Computed values

LaZn3As3 [P63/m] by r²SCAN+rVV10 -> quadrupole coupling size (Zn) 22.4 MHz, highest NQR line (Zn) 6.71 MHz, field gradient Vzz (As) 5.50 ×10²¹ V/m², field gradient's asymmetry (As) 0.85, quadrupole coupling size (As) 41.3 MHz, highest NQR line (As) 23.0 MHz
Ba2SrNpS6 [P21/c] by r²SCAN+rVV10 -> quadrupole coupling size (Sr) 9.26 MHz, highest NQR line (Sr) 1.49 MHz
CoNbTe2 [Cmce] by r²SCAN+rVV10 -> quadrupole coupling size (Nb) 66.5 MHz, highest NQR line (Nb) 11.0 MHz
LuTaB4 [Immm] by DFT (r2SCAN) -> quadrupole coupling size (Ta) 849 MHz, highest NQR line (Ta) 181 MHz, field gradient Vzz (B) -0.34 ×10²¹ V/m², field gradient's asymmetry (B) 0.97, quadrupole coupling size (B) 0.330 MHz, highest NQR line (B) 0.189 MHz
ScHfZr14 [Amm2] by DFT (r2SCAN) -> quadrupole coupling size (Hf) 453 MHz, highest NQR line (Hf) 97.0 MHz
KAuO2 [Pmmm] by DFT (r2SCAN) -> quadrupole coupling size (O) 9.12 MHz, highest NQR line (O) 2.67 MHz
NbAuAl [I4mm] by DFT (r2SCAN) -> quadrupole coupling size (Al) 3.69 MHz, highest NQR line (Al) 1.11 MHz
GaBi [P21/m] by r²SCAN+rVV10 -> quadrupole coupling size (Bi) 195 MHz, highest NQR line (Bi) 31.9 MHz
Hf2GaN [R3m] by DFT (r2SCAN) -> quadrupole coupling size (N) 0.117 MHz, highest NQR line (N) 0.088 MHz
Na3Cr3SiS8 [R-3m] by DFT (r2SCAN) -> quadrupole coupling size (Cr) 2.81 MHz, highest NQR line (Cr) 1.43 MHz, field gradient Vzz (Si) 0.119 ×10²¹ V/m², field gradient's asymmetry (Si) 0.75
KMnPaO5 [C2/c] by r²SCAN+U -> quadrupole coupling size (Mn) 13.5 MHz, highest NQR line (Mn) 3.85 MHz
HfPdAl [Pnma] by DFT (r2SCAN) -> quadrupole coupling size (Pd) 79.5 MHz, highest NQR line (Pd) 21.3 MHz, field gradient Vzz (Al) 1.30 ×10²¹ V/m², field gradient's asymmetry (Al) 0.62, quadrupole coupling size (Al) 4.62 MHz, highest NQR line (Al) 1.30 MHz
CaMgZn2Al [I-4m2] by DFT (r2SCAN) -> quadrupole coupling size (Mg) 0.696 MHz, highest NQR line (Mg) 0.209 MHz, field gradient Vzz (Zn) 2.24 ×10²¹ V/m², field gradient's asymmetry (Zn) 0.58, quadrupole coupling size (Zn) 6.60 MHz, highest NQR line (Zn) 1.87 MHz
Zr2Co3Ge [R-3m] by DFT (r2SCAN) -> quadrupole coupling size (Co) 12.2 MHz, highest NQR line (Co) 2.62 MHz, field gradient Vzz (Ge) -2.56 ×10²¹ V/m², field gradient's asymmetry (Ge) 0.00, quadrupole coupling size (Ge) 12.1 MHz, highest NQR line (Ge) 2.02 MHz
ScMg3Pd3 [R3m] by DFT (r2SCAN) -> quadrupole coupling size (Mg) 9.37 MHz, highest NQR line (Mg) 2.80 MHz, field gradient Vzz (Pd) 12.5 ×10²¹ V/m², field gradient's asymmetry (Pd) 0.19, quadrupole coupling size (Pd) 200 MHz, highest NQR line (Pd) 59.6 MHz
RbK2GeF8 [P2/m] by DFT (r2SCAN) -> quadrupole coupling size (K) 1.29 MHz, highest NQR line (K) 0.657 MHz, field gradient Vzz (Ge) 1.39 ×10²¹ V/m², field gradient's asymmetry (Ge) 0.21, quadrupole coupling size (Ge) 6.58 MHz, highest NQR line (Ge) 1.09 MHz
CoNi2AgN [P4/mmm] by DFT (r2SCAN) -> quadrupole coupling size (Ni) 14.2 MHz, highest NQR line (Ni) 7.88 MHz, field gradient Vzz (Ag) -1.50 ×10²¹ V/m², field gradient's asymmetry (Ag) 0.00, field gradient Vzz (N) -1.06 ×10²¹ V/m², field gradient's asymmetry (N) 0.00
ZnNbF6 [P-1] by DFT (r2SCAN) -> quadrupole coupling size (Nb) 91.2 MHz, highest NQR line (Nb) 14.2 MHz
ScTa2Mn9 [R-3m] by DFT (r2SCAN) -> quadrupole coupling size (Ta) 264 MHz, highest NQR line (Ta) 53.4 MHz
LaY2ScAs4 [P2/m] by r²SCAN+rVV10 -> quadrupole coupling size (Sc) 1.52 MHz, highest NQR line (Sc) 0.324 MHz
KZr2(AsO4)3 [R-3c] by DFT (r2SCAN) -> quadrupole coupling size (Zr) 5.44 MHz, highest NQR line (Zr) 1.63 MHz, field gradient Vzz (As) 0.56 ×10²¹ V/m², field gradient's asymmetry (As) 0.81, quadrupole coupling size (As) 4.23 MHz, highest NQR line (As) 2.33 MHz
RbLi4NbO5 [P-1] by DFT (r2SCAN) -> quadrupole coupling size (Nb) 108 MHz, highest NQR line (Nb) 17.9 MHz
CaGdNi2Al4 [Amm2] by DFT (r2SCAN) -> quadrupole coupling size (Gd) 485 MHz, highest NQR line (Gd) 275 MHz
CrNiPt3 [Cmcm] by DFT (r2SCAN) -> quadrupole coupling size (Ni) 13.4 MHz, highest NQR line (Ni) 7.65 MHz
C20H10F2N2O2 [P21/c] by r²SCAN+rVV10 -> quadrupole coupling size (N) 3.18 MHz, highest NQR line (N) 2.78 MHz, field gradient Vzz (F) 27.3 ×10²¹ V/m², field gradient's asymmetry (F) 0.13
Rb2PuO2Cl4 [C2/m] by r²SCAN+U -> quadrupole coupling size (O) 1.70 MHz, highest NQR line (O) 0.510 MHz, field gradient Vzz (Cl) 5.58 ×10²¹ V/m², field gradient's asymmetry (Cl) 0.97, quadrupole coupling size (Cl) 11.0 MHz, highest NQR line (Cl) 6.32 MHz
tetragonal LaOF [P4/nmm] by DFT (r2SCAN) -> quadrupole coupling size (O) 0.091 MHz, highest NQR line (O) 0.027 MHz, field gradient Vzz (F) -0.03 ×10²¹ V/m², field gradient's asymmetry (F) 0.00
SrCaSi [P4/nmm] by DFT (r2SCAN) -> quadrupole coupling size (Ca) 0.603 MHz, highest NQR line (Ca) 0.129 MHz, field gradient Vzz (Si) 0.125 ×10²¹ V/m², field gradient's asymmetry (Si) 0.00
Ni9Zn2Al [P4/mmm] by DFT (r2SCAN) -> quadrupole coupling size (Al) 0.631 MHz, highest NQR line (Al) 0.189 MHz
Ba3GeO [Imma] by r²SCAN+rVV10 -> quadrupole coupling size (O) 0.450 MHz, highest NQR line (O) 0.130 MHz
RbMoH2Cl8 [P-1] by r²SCAN+U+rVV10 -> quadrupole coupling size (Mo) 6.91 MHz, highest NQR line (Mo) 1.89 MHz, field gradient Vzz (H) 2.19 ×10²¹ V/m², field gradient's asymmetry (H) 0.01, quadrupole coupling size (H) 0.151 MHz, highest NQR line (H) 0.114 MHz
SrZrBi [P4/nmm] by r²SCAN+rVV10 -> quadrupole coupling size (Zr) 16.2 MHz, highest NQR line (Zr) 4.84 MHz, field gradient Vzz (Bi) 11.6 ×10²¹ V/m², field gradient's asymmetry (Bi) 0.00, quadrupole coupling size (Bi) 119 MHz, highest NQR line (Bi) 19.8 MHz